Formula  System  Method  Remark  min. W-Rh interatomic distance, d_min [Å]  W solute Bader net charge [e]  Expansion normal to the boundary relative to the clean boundary [Å]
W at the Σ11 (113)[1-10] STGB in fcc Rh  occupying Rh lattice sites, 1.19 solutes per nm²  r2SCAN  the solute's site lies off the boundary plane  2.62  1.18  0.01